Simulation summary

DD-RSH-CAM with spin-orbit coupling gives orthorhombic BaZn2O3 in Immm, no. 71 a theoretical excess of the least direct gap over the band gap by DD-RSH-CAM of 0.49 eV. r2SCAN gives tetragonal AgMg2GaTe4 in I-42m, no. 121 a density of 4.75 g/cm³, an energy above competing phases of 13 meV/atom and a cohesive energy of 2.96 eV/atom. r2SCAN predicts that the (0001) trigonal TiNbAlC surface in P-3m1, no. 164 has a surface energy of 2.32 J/m2. r2SCAN predicts that the (301) tetragonal Ti4Ni4Si7 surface in I4/mmm, no. 139 (spin-unpolarized) has a surface energy of 1.99 J/m2. PBEsol gives the (001) surface of SrCoGa4 in Pmma (no spin) a surface energy of 0.85 J/m2. r2SCAN gives rhombohedral Nb3Mo13 in R-3m, no. 166 a magnetic moment of 0.00 μB/atom. r2SCAN predicts that rhombohedral Ga7Te10 in R32, no. 155 has a static dielectric constant of 11.4. r2SCAN predicts that orthorhombic Ca2NiPd2 in Cmce, no. 64 has a formation energy of -0.51 eV/atom. r2SCAN predicts that rhombohedral TiNb3C4 in R-3m, no. 166 (spin-orbit: if heavy) has a phonon-limited resistivity at 300 K along the best direction in r2SCAN, with any correction for spin-orbit coupling of 25.60 μΩ cm, a ratio of the highest to the lowest resistivity by direction in r2SCAN, with any correction for spin-orbit coupling of 1.01, a phonon-limited resistivity at 77 K by Ziman's formula of 2.69 μΩ cm, a rise of the phonon-limited resistivity with temperature at 300 K in r2SCAN, with any correction for spin-orbit coupling of 0.424 % per K, a Drude lifetime of the electrons at 300 K in r2SCAN, with any correction for spin-orbit coupling of 4.9 fs and a plasma energy in r2SCAN, with any correction for spin-orbit coupling of 6.24 eV. r2SCAN gives rhombohedral Sc8N5 in R-3m, no. 166 (spin-orbit: if heavy) a resistivity at 300 K of a square wire 8 nm wide in r2SCAN, with any correction for spin-orbit coupling of 33.9 μΩ cm. strained cells' stresses (r2SCAN+rVV10) predicts that orthorhombic Lu2SeS2 in Immm, no. 71 has a longitudinal modulus, as AMSET was given it of 105 GPa. Experiment gives La2Hf2O7 (Fd-3m) a density of 7.84 g/cm³ (pyrochlore). r2SCAN predicts that pyrochlore lanthanum hafnium oxide has a density of 7.93 g/cm³, an energy above competing phases of -70 meV/atom and a cohesive energy of 7.53 eV/atom.